First-principles data

* tetragonal Y3PdLi2 (P4/mmm): PET-OMat-S (machine-learned potential) single-crystal elastic constant C44 23.43 GPa, VRH Poisson's ratio 0.324, longitudinal wave speed cL in a polycrystal 3.776 km/s, isotropic aggregate VS 1.928 km/s, Debye temperature derived from elastic moduli 222.5 K
* monoclinic ordered ZrTe1.25S0.75 (Cm): r2SCAN+rVV10 (remark: doubtful: the average over energy may be far from the value at the Fermi level itself, and can even change the other way) D(E) averaged from about 0.4 eV below to about 0.4 eV above EF 0.179 states/eV per atom
* trigonal WMoCo (P3m1): GGA-PBEsol magnetic moment 0.25 μB/atom
* Cu4CrTe3Se (Cm): MACE-MPA-0 (machine-learned potential) (remark: without LO-TO splitting) ω_max(Γ) 235 cm^-1
* monoclinic SrCu2NiF8 (P2/m): GGA-PBEsol (remark: not the ground state) formation enthalpy -2.05 eV atom⁻¹
* tetragonal tungsten bronze K0.6Li0.4NbO3 (P4/mbm), -1.5% biaxial strain in the (110) plane: HSE06 hybrid DFT strain perpendicular to the (110) plane 0.865 %
* hexagonal Au6InSn (P-6m2): r2SCAN meta-GGA calculated bandgap energy 0.00 eV
* Ag2CdCu3Ga2S8 (P1), at 8 GPa: r2SCAN meta-GGA D(E) averaged from about 0.4 eV below to about 0.4 eV above EF 0.511 states/eV per atom
* trigonal NbMoAlC (P-3m1): r2SCAN+SOC (remark: doubtful: it includes the strain energy of another functional's geometry) formation enthalpy -0.42 eV atom⁻¹
* Ag5Ga4 (I4/mmm): PET-OMAD-S (machine-learned potential) volume 16.5 Å^3/atom
* rhombohedral MgCN2 (R-3m), -0.5% biaxial strain in the (11-20) plane: HSE06 hybrid DFT calculated bandgap energy 5.18 eV
* tetragonal Ir8Ge (I4/mmm), +2% biaxial strain in the (110) plane: MGGAC D(E) averaged from about 0.2 eV below to about 0.2 eV above EF 1.159 states/eV per atom